| crystal | symmetry | system | theory | result |
|---|---|---|---|---|
| HfTiS4 | - | Nb substituting for Hf in a sheet, 1 in 6 | r2SCAN | lattice constant a 3.521 angstrom; cell parameter along the b axis 6.095 angstrom; thickness excluding van der Waals radii 2.904 angstrom; average distance from the dopant site to its 6 nearest neighbors 2.465 angstrom; change in the in-plane area per atom -1.325 % |
| Sc2SiSe(11-20) slab | R-3m | slab thickness = 5.7 Å | r2SCAN | work function 4.02 eV |